Computed values

Formula	Theory	Result
gas-phase H2(HO)Si–OSiF3	CCSD(T) at the basis limit	Si-O bond energy 6.357 eV; reaction energy with an F atom -0.569 eV
gas-phase H2(H3SiO)Si–OSiH3	CCSD(T) at the basis limit	Si-O bond energy 6.020 eV; reaction energy with an F atom -0.910 eV; reaction energy with a CF radical -1.786 eV
H2(H3C)Si-OSiF3	CCSD(T) (PySCF, jul-cc-pV(D+d)Z)	Si-O bond energy 5.607 eV; reaction energy with an F atom -0.574 eV
gas-phase H2(H3SiO)Si–OH	B3LYP-D4 (Psi4, basis: jun-cc-pV(Q+d)Z)	Si-O bond energy 5.413 eV; reaction energy with a CF radical -2.012 eV
gas-phase H2FSi–OSiH3	OrbMol (a learned potential, on PBE0 structures)	Si-O bond energy 5.857 eV; reaction energy with an F atom -0.750 eV
F3Si-OCH3	MP2 (PySCF)	Si-O bond energy 5.716 eV; reaction energy with an F atom -1.495 eV
gas-phase H2FSi–OSiF3	OrbMol (a learned potential, on PBE0 structures)	Si-O bond energy 6.223 eV; reaction energy with an F atom -0.384 eV